At the hybrid DFT (HSE06) level, LaRu2SiGeN (space group I4mm) shows a volume of 16.5 Å³/atom.
At the vdW-DF-cx level, K₂ScInO₄ (space group P2/m) shows a computed band gap of 2.97 eV.
At the hybrid DFT (HSE06) level, Ba2OsBiO6 (space group R-3) (-1.5% uniaxial strain along [1-100]) (remark: not the ground state) shows a lattice constant c of 14.77 Å, a density of 8.387 g/cm³, a mean distance to the nearest neighbour of 2.155 Å, a shortest distance from Ba to its first shell of neighbours of 2.745 Å and a longest distance from Ba to its first shell of neighbours of 3.127 Å.
According to DFT (r2SCAN), Rb₂TeO₃ (space group P321) (+1.5% biaxial strain in the (0001) plane) (remark: without LO-TO splitting) has a highest zone-center phonon frequency of 763 cm-1.
At the hybrid DFT (HSE06) level, Ag3H2F (space group Immm) (at 1.5 GPa) shows a volume of 12.2 Å³/atom.
According to DFT (PBEsol), LuLaC₂ (space group R3̄m) has a resistivity times mean free path, ρλ (in the basal plane) of 9.033 10⁻¹⁶ Ω m², a resistivity times mean free path, ρλ (along c) of 7.800 10⁻¹⁶ Ω m², a Poisson's ratio (Hill average) of 0.377, a longitudinal speed of sound in a polycrystal of 4.222 km/s, a transverse speed of sound in a polycrystal of 1.877 km/s and an elastic Debye temperature of 246.6 K.
According to BEEF-vdW, Ga₂AlPAs₂ (space group I4̄m2) (+0.8% biaxial strain in the (001) plane) has an energy relative to the unstrained cell of 0.941 meV/atom and a mean in-plane stress, positive in tension of 0.887 GPa.
According to rSCAN, CuAl (space group Pm3̄m) (+0.8% biaxial strain in the (001) plane) (remark: doubtful: the k-mesh, or the interpolation on it, may be too coarse) has an energy relative to the unstrained cell of -1.603 meV/atom and a mean in-plane stress, positive in tension of -2.788 GPa.
According to DFT (PBEsol), In₂SnSb (space group R3m) has a density of states within about 0.2 eV of the Fermi level of 0.457 states/eV per atom, a mean Fermi velocity of 8.008 10⁵ m/s, a shear modulus (Hill average) of 10.34 GPa, a Young's modulus (Hill average) of 28.88 GPa, an elastic constant C11 of 53.16 GPa and an elastic constant C12 of 38.19 GPa.
According to evGW0@r²SCAN, ScGa₂AlN₄ (space group Cmmm) (+3% biaxial strain in the (010) plane, other dimensions held) has a computed band gap of 1.05 eV.
At the MS-B86bl level, AuInTe₄ (space group C2/m) shows a density of states within about 0.2 eV of the Fermi level of 0.453 states/eV per atom.
According to DFT (r2SCAN), Li₂CdSiS₂Te₂ (space group Fmm2) (remark: doubtful) has a mean electron effective mass of 0.30 m_e.
According to DFT (PBEsol), LaTlS2 (space group R-3m) has an elastic Debye temperature of 213.5 K.
According to DFT (r2SCAN), ordered Sn₀.₃Si₀.₇ (space group I4̄m2) (-3% uniaxial strain along [110]) has an energy relative to the unstrained cell of 6.315 meV/atom and a uniaxial stress, positive in tension of -2.679 GPa.
At the PET-MAD-S 1.6 (machine-learned potential) level, Rh₃As₂ (space group P4̄m2) shows a highest zone-centre vibration of the computed cell of 288.5 cm⁻¹.
At the PET-OMAD-S (machine-learned potential) level, ordered ZnSe₀.₅Te₀.₅ (space group P4̄m2) shows a volume of 25.1 Å³/atom.
At the rVV10 level, PtPbSeTe (space group Amm2) shows a volume of 26.1 Å³/atom.
According to DFT (PBEsol), LT-TiPtGe (remark: doubtful) has a static dielectric constant of 24.0.
According to PET-OMAD-S (machine-learned potential), RuPdAlGa (space group Pmmm) has a volume of 13.5 Å³/atom.
At the r²SCAN+rVV10 level, TiCo₂Pt (space group P4/mmm) (-2.25% biaxial strain in the (001) plane) (remark: doubtful) shows a volume of 12.5 Å³/atom.
According to DFT (r2SCAN), ordered Sn₀.₅Ge₀.₅ (space group C2/m) (at 2 GPa) has a volume of 27.8 Å³/atom.
According to DFT (PBEsol), Ba₄Si₃O₁₀ (space group I4/mmm) has a shear modulus (Hill average) of 70.63 GPa, a Young's modulus (Hill average) of 180.6 GPa, an elastic constant C11 of 217.9 GPa, an elastic constant C12 of 117.8 GPa and an elastic constant C13 of 92.01 GPa.
At the DFT (r2SCAN) level, Ta₂WO₈ (space group Cm) (+2.25% biaxial strain in the (001) plane, other dimensions held) shows an energy relative to the unstrained cell of 24.55 meV/atom and a mean in-plane stress, positive in tension of 11.86 GPa.
At the DFT (r2SCAN) level, Zr₂PtS₄Se₂ (space group C2/m) shows a hole mass (harmonic mean over directions) of 0.504 m_e.
According to DFT (r2SCAN), Sr₂SnO₄ (space group Cmce) has a static dielectric constant of 17.8.
At the hybrid DFT (HSE06) level, Al2B3P4Sb (space group R3m) shows a computed smallest direct gap of 1.778 eV.
According to LAK, Hg₃S₂Se (space group Pmn2₁) (on the lattice of Cd3S2Se) has a computed band gap of 0.00 eV.
At the PET-OMAD-S (machine-learned potential) level, AgTl3P2Se2 (space group P-4m2) shows a shear modulus (Hill average) of 20.41 GPa, a Young's modulus (Hill average) of 54.10 GPa, an elastic constant C11 of 86.03 GPa, an elastic constant C12 of 25.91 GPa, an elastic constant C13 of 42.99 GPa and an elastic constant C33 of 68.74 GPa.
According to DFT (PBEsol), InAlN2 (space group P3m1) (-1.5% uniaxial strain along [0001]) has an energy relative to the unstrained cell of 2.361 meV/atom and a uniaxial stress, positive in tension of -3.707 GPa.
At the WC level, MgLa (space group P4/nmm) shows a density of states within about 0.2 eV of the Fermi level of 1.177 states/eV per atom.
According to DFT (PBEsol), CsKLuInCl6 (space group R3) (remark: doubtful) has a hole mass (harmonic mean over directions) of 0.945 m_e.
According to hybrid DFT (HSE06), Sc₂AlN₃ (space group C2/m) has a computed smallest direct gap of 2.421 eV.